Simulation summary

ZnF2(101)/Bi2O2Te(112) junction
functional: r2SCAN+rVV10 with HSE06 band edges
valence band lineup (ZnF2 measured from Bi2O2Te): -4.44 eV
conduction band lineup (ZnF2 measured from Bi2O2Te): 1.51 eV

Sr4As2O(001)/monoclinic HfZrO4(001) [ferroelectric hafnia (100)] junction
functional: r2SCAN+rVV10 with HSE06 band edges
valence band lineup (Sr4As2O measured from HfZrO4): 3.24 eV
conduction band lineup (Sr4As2O measured from HfZrO4): -0.732 eV

Pnma Ca2Si(100) on P42/mnm MgTa2O6(100)
functional: r2SCAN+rVV10 with HSE06 band edges
valence band lineup (Ca2Si measured from MgTa2O6): 4.41 eV
conduction band lineup (Ca2Si measured from MgTa2O6): 0.646 eV

Na(100) grown on tetragonal GeO2(100), coincidence cell 2
functional: r2SCAN+rVV10
remark: this method failed a lab check: work of separation
work of separation W_sep: 0.977 J/m^2

Cu3Au(100) grown on Cu(100), coincidence cell 3
functional: r2SCAN+rVV10
work of separation W_sep: 4.22 J/m^2
minimum atom–atom distance between film and substrate: 2.50 Å
Φ(Cu3Au) − Φ(Cu): 0.0315 eV

I4/mcm SrS2(112) on P63/mmc WSe2(0001)
functional: r2SCAN+rVV10 with HSE06 band edges
valence band lineup (SrS2 measured from WSe2): 0.713 eV
conduction band lineup (SrS2 measured from WSe2): 1.67 eV

Pnnm CaCl2(010) on Fd-3m Si(111), fit 2
functional: r2SCAN+rVV10 with HSE06 band edges
valence band lineup (CaCl2 measured from Si): -4.15 eV
conduction band lineup (CaCl2 measured from Si): 1.78 eV

P-3m1 SrZn2P2(0001) on I4/mmm Ba2ZnN2(101)
functional: r2SCAN+rVV10
work of separation W_sep: 0.956 J/m^2
minimum atom–atom distance between film and substrate: 2.04 Å
interface dipole: 3.47 eV

Ga0.1875In0.8125As–In0.4375Al0.1875Ga0.375As0.6875Sb0.3125 heterointerface grown on InP(001)
functional: HSE06+SOC
conduction band lineup (In0.4375Al0.1875Ga0.375As0.6875Sb0.3125 measured from Ga0.1875In0.8125As): 0.476 eV
valence band lineup (Ga0.1875In0.8125As measured from In0.4375Al0.1875Ga0.375As0.6875Sb0.3125): -0.182 eV
calculated band gap Eg of Ga0.1875In0.8125As: 0.421 eV
calculated band gap Eg of In0.4375Al0.1875Ga0.375As0.6875Sb0.3125: 0.715 eV

ZnSe(110)/KNdS2(10-14) junction
functional: r2SCAN+rVV10 with HSE06 band edges
remark: 4f levels left out
valence band lineup (ZnSe measured from KNdS2): 0.607 eV
conduction band lineup (ZnSe measured from KNdS2): -0.124 eV

ZrSi2(010) grown on Ba4As2O(001)
functional: r2SCAN+rVV10
minimum atom–atom distance between film and substrate: 2.49 Å
interface dipole: 2.15 eV

Al0.25In0.75P–InP heterointerface grown on InP(001)
functional: HSE06+SOC
conduction band lineup (InP measured from Al0.25In0.75P): -0.330 eV
valence band lineup (Al0.25In0.75P measured from InP): -0.0445 eV
calculated band gap Eg of Al0.25In0.75P: 1.76 eV
calculated band gap Eg of InP: 1.38 eV

Cu2CdSnS4(001) grown on AlP(110), coincidence cell 2
functional: r2SCAN+rVV10
work of separation W_sep: 0.635 J/m^2
minimum atom–atom distance between film and substrate: 2.12 Å
interface dipole: -0.00806 eV

Cmcm SnSe(010) on P4mm BaTiO3(110), fit 2
functional: r2SCAN+rVV10
work of separation W_sep: 0.585 J/m^2
minimum atom–atom distance between film and substrate: 2.18 Å
interface dipole: 0.612 eV

Ag(111) grown on Si2CN4(100)
functional: r2SCAN+rVV10
remark: this method failed a lab check: work of separation
work of separation W_sep: 0.896 J/m^2

Ag(111) grown on LaFeO3(110), coincidence cell 3
functional: r2SCAN+rVV10
minimum atom–atom distance between film and substrate: 2.34 Å
interface dipole: 0.941 eV